Computed values

Q: What does DFT (PBE) give for InAlO3 (R-3c)?
A: The electron effective mass is 0.28 m_e.

Q: What does DFT-LDA give for TiO2 (P3221) (on the lattice of SnO2)?
A: The electron effective mass is 1.84 m_e.
As measured, unstrained TiO2 (anatase, I41/amd) has an electron mass of 1 m_e (approximate).

Q: What does rev-vdW-DF2 give for Ge2In2O5 (P-3m1) (same cell size and shape as Ge2Ga2O5) (remark: doubtful)?
A: The electron effective mass is 0.20 m_e.

Q: What does GLLB-SC give for cubic potassium hexabromostannate(IV)?
A: The electron effective mass is 0.38 m_e.

Q: What does TPSS give for YLaMgO4 (I4mm)?
A: The electron effective mass is 0.53 m_e.

Q: What does r²SCAN+D3(BJ) give for SiBr4 (silicon(IV) bromide) (P2_1/c) (external pressure of 1.5 GPa) (remark: doubtful)?
A: The electron effective mass is 0.70 m_e.

Task: estimate the rev-vdW-DF2 result for ordered MoS0.5Te1.5 (Imm2) (remark: doubtful).
Answer: electron effective mass 0.67 m_e

Task: estimate the r2SCAN meta-GGA result for BaTiO2S (P4/mmm) (on the lattice of PbTiO2S).
Answer: electron effective mass 0.45 m_e

Task: estimate the DFT-LDA result for Ba2TiSnO6 (P4/mmm) (-0.5% biaxial strain in the (001) plane).
Answer: electron effective mass 0.27 m_e

Task: estimate the revPBE+D3(BJ) result for θ-Al2O3 (C2/m) (-2% biaxial strain in the (001) plane).
Answer: electron effective mass 0.40 m_e

Task: estimate the DFT (PBE) result for AlInScN3 (Cm) (Cm configuration, 29% heteroatomic pairs).
Answer: electron effective mass 0.25 m_e

Q: What does DFT (PBEsol) give for Hf2ZrSnO8 (P1)?
A: The electron effective mass is 1.32 m_e.

Q: What does rev-vdW-DF2 give for GeO (Cmc21) (at 4 GPa)?
A: The electron effective mass is 0.32 m_e.

Q: What does DFT (PBEsol) give for ordered Ge0.2Si0.8C (I-4) (same cell size and shape as SnSi4C5) (remark: doubtful)?
A: The electron effective mass is 0.30 m_e.

Q: What does r²SCAN+rVV10 give for chalcopyrite magnesium germanium diphosphide?
A: The electron effective mass is 0.35 m_e.

Q: What does LAK give for Ge2OF5 (C2/m)?
A: The electron effective mass is 0.56 m_e.

Q: What does r2SCAN meta-GGA give for W2TeO9 (Cmmm) (remark: doubtful)?
A: The electron effective mass is 0.28 m_e.

Task: estimate the DFT-LDA result for TiSiO4 (P-3m1).
Answer: electron effective mass 1.22 m_e

Task: estimate the DFT (PBE) result for BaCaF4 (P4/mmm) (+3% biaxial strain in the (001) plane).
Answer: electron effective mass 0.59 m_e

Q: What does r2SCAN meta-GGA give for Li8Se3O (Pm-3m) (on the lattice of Li8S3O)?
A: The electron effective mass is 0.44 m_e.

Q: What does DFT-LDA give for Ti2Cd2P3Cl3 (C2/m) (remark: doubtful: the gap is so narrow that the bands may be inverted)?
A: The electron effective mass is 0.91 m_e.

Task: estimate the vdW-DF-cx result for normal spinel cobalt gallate.
Answer: electron effective mass 1.92 m_e

Q: What does revPBE give for an isolated sheet of ordered AlSe0.5S0.5 (remark: doubtful)?
A: The electron effective mass is 0.52 m_e.

Q: What does DFT (PBEsol) give for ordered ZnS0.25Se0.25Te0.5 (Amm2)?
A: The electron effective mass is 0.10 m_e.

Task: estimate the DFT (PBE) result for ordered CsTa0.5Nb0.5O3 (Pmm2) (-2.4% biaxial strain parallel to (001)) (remark: doubtful).
Answer: electron effective mass 0.54 m_e

Task: estimate the DFT (PBEsol) result for pyrochlore indium digermanate (+1.2% biaxial strain parallel to (001)).
Answer: electron effective mass 0.17 m_e

Task: estimate the PBE+D3(BJ) result for ordered AlTe0.25Se0.625S0.125 (Pm) (remark: doubtful).
Answer: electron effective mass 0.47 m_e

Task: estimate the DFT (PBE) result for CaPbZr2O6 (P4/mmm) (remark: doubtful).
Answer: electron effective mass 0.71 m_e

Q: What does r2SCAN meta-GGA give for GeTiO4 (P312) (+0.5% biaxial strain parallel to (0001))?
A: The electron effective mass is 1.94 m_e.

Task: estimate the DFT (PBE) result for MgTiO3 (magnesium titanium trioxide) (C2/m) (remark: doubtful).
Answer: electron effective mass 5.17 m_e

Q: What does mBJ give for Cd2PI (R3m)?
A: The electron effective mass is 0.20 m_e.

Q: What does DFT (PBE) give for Ga7PAs6 (R3m) (-1.2% biaxial strain parallel to (0001))?
A: The electron effective mass is 0.03 m_e.